Simulation summary

* isolated slab with 6 metal-atom layers built from bulk ferroelectric Pca21 Hf0.5Zr0.5O2 in the (001) orientation, c-axis polarization, plane-by-plane Hf/Zr alternation, 1×2 surface supercell, 1 extra O²⁻ on the positive surface and as many missing from the negative surface per 53 Å²: one-shot HSE06 on r²SCAN+rVV10 orbitals and geometries (remark: this method missed its lab check; it may have no barrier to the lower form; only metastable; the k-mesh can miss a band edge) IP (bulk VBM, P⁺ surface) 8.27 eV, E_vac − E_VBM(bulk) at the negative polar surface 8.90 eV
* isolated slab with 8 metal-atom layers built from bulk ferroelectric Pca21 ZrO2 in the (101) orientation, P along c, adsorption of 2 OH⁻ on the P+ surface and 2 H⁺ on the P− surface per 37 Å²: r²SCAN+rVV10 (remark: the same calculation in HSE06 missed its lab check; it may have no barrier to the lower form; sensitive to the arrangement of H; only metastable; the k-mesh can miss a band edge) IP (bulk VBM, P⁺ surface) 5.68 eV, E_vac − E_VBM(bulk) at the negative polar surface 5.44 eV
* a free-standing (011) film of 6 cation layers cut from polar orthorhombic (Pca21) HfO2, polar axis c, bare: r²SCAN+rVV10 (remark: not checked against measurements; it may have no barrier to the lower form; only metastable; the k-mesh can miss a band edge) ionization potential (IP) on the positive-polarization side 5.01 eV, IP (P⁻ surface) 6.32 eV, χ (P⁺ surface) 1.63 eV, electron affinity of the negative polar surface 2.95 eV, calculated band gap (counting any surface states) 3.37 eV